{"compound": "TaNbSe8ICl", "space_group": "P1", "method": "r2SCAN+D3(BJ)", "ΔH_mix relative to Ta2Se8ICl (P1) and Nb2Se8ICl (P1) [meV atom⁻¹]": -0.295}